Calculated properties

With RPBE on rescaled r²SCAN geometries, we obtain for P trapped at a vacancy of Si in vanadium disilicide [P6_222, no. 180] (remark: not checked against measurements) a common logarithm of the vacancy content per matrix atom that puts half of the P in P–vacancy complexes at 100 °C of -81.8, a common logarithm of the vacancy content per matrix atom that puts half of the P in P–vacancy complexes at 400 °C of -45.8 and a common logarithm of the vacancy content per matrix atom that puts half of the P in P–vacancy complexes at 800 °C of -29.1.